Simulation summary

According to r²SCAN+rVV10, the monoclinic molybdenum ditelluride (001)/cubic LaNi2(100) interface has a work of separation of 1.32 J/m², a shortest distance across of 2.47 Å and a contact potential of 2.16 eV.
According to r²SCAN+rVV10, the tetragonal silver aluminum telluride (110)/tetragonal silver indium selenide (110) interface has a work of separation of 0.91 J/m², a shortest distance across of 2.39 Å and an interface dipole of -0.12 eV.
At the r²SCAN+rVV10 level, iridium(111) on bixbyite-structured scandium oxide (110) (remark: this method failed a lab check: a work of adhesion's change between two substrates) shows a work of separation of 1.54 J/m², a work of adhesion (at most twice the metal's surface energy) of 1.54 J/m² and a contact angle of 118 degrees.
According to r²SCAN+rVV10, the rhombohedral potassium bromate (11-20)/hexagonal molybdenum ditelluride (0001) interface has a work of separation of 0.24 J/m², a shortest distance across of 3.24 Å and an interface dipole of -0.09 eV.
According to r²SCAN+rVV10, Pt(111) on Ti-ended Ti2AlC(0001) (211 MAX structure) (remark: this method failed its lab check) has a work of separation of 6.28 J/m² and a contact angle of 0 degrees.
According to r²SCAN+rVV10, R-3c Fe2O3(0001) on F-43m InP(111)B has a work of separation of 1.67 J/m², a shortest distance across of 2.08 Å and an interface dipole of -1.19 eV.
According to r²SCAN+rVV10, copper(111) on rock salt-structured lithium fluoride (110) (remark: this method failed a lab check: a work of adhesion's change between two substrates) has a work of separation of 0.60 J/m², a work of adhesion (at most twice the metal's surface energy) of 0.60 J/m² and a contact angle of 133 degrees.
At the r²SCAN+rVV10 level, gallium(010) on molybdenum disilicide-structured molybdenum disilicide (101) shows a work of separation of 2.32 J/m², a work of adhesion (at most twice the metal's surface energy) of 2.32 J/m², a contact angle of 41 degrees and a spacing of 1.72 Å.
According to r²SCAN+rVV10, the tetragonal silver gallium selenide (101)/tetragonal zinc tin arsenide (101) interface has a work of separation of 0.71 J/m², a shortest distance across of 2.40 Å and an interface dipole of -0.09 eV.
At the r²SCAN+rVV10 level, the tetragonal TiAlN2(001) [rock salt (100)]/cubic tetracalcium trialuminate (100) interface (remark: this method failed a lab check: work of separation) shows a work of separation of 1.00 J/m².
At the r²SCAN+rVV10 level, I4/mmm Bi2O2Se(103) on P-4m2 Ga2AsP(100) [zincblende (110)] shows a work of separation of 0.82 J/m², a shortest distance across of 1.65 Å and an interface dipole of -0.71 eV.
At the r²SCAN+rVV10 level, the cubic zinc chromite (100)/cubic scandium fluoride (100) interface shows a work of separation of 2.01 J/m², a shortest distance across of 1.83 Å and an interface dipole of -0.84 eV.